| Formula | Symmetry | System | Functional | Remark | Result |
|---|---|---|---|---|---|
| ScCdInO4 | R3m | (11-20) surface, 3.4 Å film | PBE0 | - | computed smallest valence-to-conduction band gap at the same k-point 4.289 eV |
| RuFeCl6 | R3 | sheet, 1 layer | GGA-PBE | doubtful | magnetic moment 0.75 μB/atom |
| WSTe | R3m | sheet, 2 layers | PBE+D3(BJ) | doubtful | conduction band minimum below the vacuum level 5.63 eV |
| Li2Mg | Cmcm | Sn substituting for Mg, 1 in 12 | GGA-PBEsol | doubtful: it includes the strain energy of another functional's geometry | energy of substitution -1.49 eV |